1. monoclinic Co2HgCuS4 in P2/m, monoclinic: HSE (remark: doubtful: it includes the strain energy of another functional's geometry) mixing enthalpy with respect to R-3m HgCoS2 and R-3m CuCoS2 43.67 meV atom⁻¹